| formula | symmetry | system | functional | remark | result |
|---|---|---|---|---|---|
| Sc2Ni2Si | C2/c | (010) surface, 7.5 Å film | r2SCAN | - | work function 3.69 eV |
| MoMnF5 | C2/c | neutral F vacancy (site 2 of 3), 28-atom cell | HSE06 | - | computed widest gap near the Fermi level 2.111 eV; computed gap between filled and empty levels 2.111 eV; net spin moment of the cell 7 μB; largest spin moment on one atom 4.064 μB |
| triclinic VS2N3Cl2 | P-1 | P_N defect (next to 1 S and 1 V), doped with 16.7% phosphorus | r2SCAN+D3(BJ) | - | computed widest gap near the Fermi level 0.461 eV; computed gap between filled and empty levels 0.461 eV |
| monoclinic YAgSTe | C2/m | - | B3LYP | - | computed band gap 2.64 eV |
| tetragonal Rh8Sn | I4/mmm | - | r2SCAN | - | density of states within about 0.2 eV of the Fermi level 1.525 states/eV per atom |
| V6SnGe | Pm-3 | Ga substituting for Sn, 1 in 4 | HSE06 | - | density of states within about 0.4 eV of the Fermi level 0.909 states/eV per atom |
| tetragonal TaMoN | P4/nmm | - | r2SCAN-L | - | density of states within about 0.4 eV of the Fermi level 0.276 states/eV per atom |
| tetragonal La4PdZn(101) | P4/mcc | thickness t = 4.7 Å | r2SCAN | - | work function 2.80 eV |
| triclinic ScHf5N5 | P-1 | O_N defect (site 2 of 3), site fraction 1/15 | vdW-DF-cx | - | density of states within about 0.4 eV of the Fermi level 0.332 states/eV per atom |
| tetragonal LaPd4In2(101) | I4/mmm | thickness t = 4.4 Å | HSE06 | - | density of states within about 0.2 eV of the Fermi level 0.526 states/eV per atom |
| tetragonal MgNiSi | I4/mmm | Al_Si defect, site fraction 1/10 | LDA | - | density of states within about 0.4 eV of the Fermi level 0.507 states/eV per atom |
| monoclinic CaMg3Zn(010) | P2_1/m | thickness t = 8.5 Å | r2SCAN+D3(BJ) | doubtful: it includes the strain energy of another functional's geometry | surface energy 0.90 J/m2 |